elemental silicon-I, C interstitial defect paired with Al on a lattice site, net magnetization 1 μB (q = 0), 0 μB (q = -1), metastable geometry for q = 0 | HISS (remark: such barriers missed their lab check, and real ones can be far lower) | classical capture barrier from the configuration-coordinate curves (electron capture at charge 0): 0.35 eV | Marcus capture barrier (electron capture at charge 0): 0.33 eV | Marcus capture barrier (hole capture at charge -1): 1.05 eV
O diffusion into the Si-terminated ZrSi2(021) surface, axes c < a < b, 9.8×10¹⁴ O atoms/cm² adlayer (6 per cell), weakest-bound atom, others on the surface, most stable surface site → most stable site ≤ 2.58 Å deep | RPBE on rescaled rev-vdW-DF2 geometries (remark: not checked against measurements; magnetic, but relaxed without spin) | overall barrier (without zero-point energy): 0.94 eV